DFT results

trigonal SnMoSe₄ [No. 164] / vdW-DF / calculated band-gap energy: 0.00 eV